vanadium digermanide [I4/mmm], (1 0 0) surface, 6.5-Å-thick slab by r²SCAN → electron work function 4.55 eV